Simulation summary

crystal	space group	system	functional	remark	result
α-cristobalite SiO2(101) with 4.9 single silanols per nm²	-	Hf atom (in C12H15Hf; bonded to H and 10 C, and to O of the surface) of the adsorbed product of the step O-Hf(MeCp)2(OMe)* → O-HfH(MeCp)2* + H2C=O (earlier: Hf(MeCp)2Me(OMe) binds at O-H and loses Me as CH4), coverage 0.61 per nm²	HSE06 ΔSCF on r2SCAN+rVV10 geometries	its lab check passed, but had no case like this; its calibration, in a metal, may not carry over; the product may have lower forms; less sure for a transition metal in a compound	Hf 4f7/2 core-electron binding energy (CEBE) from the adsorbate-free substrate's vacuum level on a scale anchored to one measured line 21.38 eV
a-HfO$_{2}$ with an OH site density of 6.7 sites/nm²	-	H2 adsorbed on a full inhibitor layer of ethanol (bound by EtOH + OH* → C2H5O* + H2O; 5.9 per nm²), 1.19 nm² periodic slab, gas held at 10 Pa	transition-state theory on ωB97M-V//r2SCAN+rVV10	r2SCAN+rVV10 missed its lab check on layers' densities and losses; one patch of a glass that a learned potential made; the reference surface relaxed to a lower form	log10 θ$_{eq}$ of the intact molecule at 250 °C, neglecting reactions -8.0
heavily bismuth-doped 3C-SiC (F-43m) with 0.926% carbon-site substitution (4.5×10²⁰ cm⁻³)	-	periodically repeated neutral dopants, lattice constants fixed at the undoped r2SCAN values, no SOC	r²SCAN	not checked against measurements	Fermi level position above the conduction band edge of the undoped host in the rigid-band approximation (RBA) at the same electron count 0.305 eV; rigid-band DOS at E$_{F}$ of the host at the same n-type carrier concentration 2.3e+21 per eV per cm³
a regular Zn-O bond near the interface of amorphous Al2O3 on amorphous InGaZn4O7	-	0.1 Å into the amorphous InGaZn4O7 from interface 2, total charge 0, reaction: Zn-O + H2 → Zn-H + H-O	r2SCAN+rVV10	one path at one site in one model; not checked against measurements	activation energy of the forward reaction 0.91 eV; reverse energy barrier 0.96 eV; reaction energy -0.05 eV
aqueous cleavage of the Si-C bond of Si(OH)3-CH=CH2 (a cluster model of a low-k film, as made or after a plasma) by F⁻	-	explicit solvation by 3 further H2O, 1 mol dm⁻³ etchant, by an associative mechanism	r2SCAN-D4/SMD//B3LYP-D4	this method missed its lab check	Gibbs free energy of association of the separated reactants into the reactant complex at 25 °C 8.6 kJ mol⁻¹; first transition-state free energy referenced to the reactants at infinite separation (silicon–fluorine bond formation, 25 °C) 49.8 kJ mol⁻¹; ΔG(separated reactants → intermediate adduct) at 25 °C 37.3 kJ mol⁻¹; free energy of the second transition state (Si–C bond breaking, 2 hydrogen transfers) with respect to the isolated reactants at 25 °C 122.9 kJ mol⁻¹; ΔG$_{PC}$ relative to isolated reactants (T = 25 °C) -72.7 kJ mol⁻¹
SiC	P6$_{3}$mc	Si-site B impurity at the basal 30° Shockley partial dislocation with C core, 4H polytype, Burgers vector 1/3⟨1-100⟩, line along ⟨11-20⟩, glide plane (0001), core structure: glide set, with its core atoms paired along the line, one defect per 12.3 Å of line	HSE06 on r2SCAN geometries	not checked against measurements	stable q (core site, E$_{F}$ − E$_{V}$ = E$_{g}$/2) -1 e; most stable charge state in the bulk with the Fermi level at mid-gap -1 e; ε(+1/0) − E$_{VBM}$,bulk at the core 0.73 eV; ε(0/-1) − E$_{VBM}$,bulk at the core 0.76 eV; (0/-1) transition level above the bulk valence band maximum for the defect in bulk material 0.15 eV
a-In–Ga–Zn–O with cation ratio In:Ga:Zn = 1:1:2	-	O atom (bonded to 1 In and 3 Zn; 3.79 Å from the defect) at an O vacancy holding one H (charge +1; as H on metal; the missing O was bonded to 1 In, 1 Ga and 2 Zn; nearest metals Zn at 1.9 Å, Ga at 1.9 Å, In at 2.2 Å, Zn at 2.4 Å and In at 3.4 Å)	r²SCAN	not checked against measurements; a learned potential made the glass; without the cell's charged background, about 0.2 eV higher per unit of positive charge; with the core hole its sign may differ	O 1s XPS binding energy shift (initial-state approximation) referenced to the mean of all O sites in the defect-free film -0.41 eV; change in the atom's initial-state O 1s binding energy on introducing the defect -0.12 eV
zinc-blende AlAs	F-43m	O migration by the interstitial mechanism, path: the lowest for long-range travel, charge 0	r²SCAN	not checked against measurements	diffusion barrier 1.37 eV